Computed values

| crystal | symmetry | case | method | shortest Li–P separation, defect charge +4 [Å] | Li off-site displacement, q = +4 [Å] | shortest Li–P separation, defect charge -1 [Å] | Li off-site displacement, q = -1 [Å] | shortest Li–P separation, defect charge -2 [Å] | Li off-site displacement, q = -2 [Å] |
|---|---|---|---|---|---|---|---|---|---|
| ordered In0.25Al0.75P | P-43m | Al-site Li, an ordered alloy | r²SCAN | 2.52 | 2.45 | 2.39 | 0.08 | 2.41 | 0.01 |